DFT-LDA run on Co2NbScSb2(11-20) surface in R3m, t_film = 4.2 Å (remark: doubtful: the gap is so narrow that the bands may be crossed or inverted) finished: calculated band-gap energy = 0.14 eV
HSE06 hybrid DFT run on ScGe2SbSe5 in P3m1, 2D form, 2 ML (remark: doubtful: the step to a band edge, which was taken from another method's bands, may not hold here) finished: vacuum work function = 6.43 eV
PBEsol+SOC run on Zr3ClF5, 2D form finished: E_vac − E_CBM = 2.76 eV
WC run on IrWO4(010) surface in Cmmm, t_film = 10.1 Å finished: vacuum work function = 5.01 eV
DFT (PBEsol) run on GaSc4YN6 in P2/m, C replacing N (site 2 of 4), 1 of 12 replaced finished: ΔE_sub = 4.02 eV
PBE+D3(BJ) run on Nb2S3Se in P3m1, As replacing Se, 1 of 4 replaced finished: ΔE_sub = 1.50 eV
RPBE run on Cd2MgO3(11-20) surface in P3m1, t_film = 3.4 Å finished: IP = 5.46 eV
DFT (PBE) run on epsilon-Ti2N(100) surface in P4_2/mnm, t_film = 5.0 Å finished: vacuum work function = 3.35 eV
PBE+D3 run on beta-Ga2O3 in C2/m, (100) surface, 12.1 Å film finished: calculated band-gap energy = 1.93 eV [expt.: bulk Ga2O3 (β, C2/m): optical gap = 4.7 eV (single crystal, (100) face, UV transmission)]
DFT (PBEsol) run on Re2Na2AsP in P4mm, neutral Re-site vacancy, +3% biaxial strain in the (001) plane, 24-atom supercell finished: electronic DOS in a window of about ±0.4 eV centered on the Fermi energy = 0.543 states/eV per atom
r2SCAN meta-GGA run on 1T-SnSSe, 2D form, 2 ML (remark: doubtful) finished: IP = 6.18 eV
DFT (PBE) run on wurtzite LiCl(10-10) surface, t_film = 13.6 Å finished: E_vac − E_CBM = 1.71 eV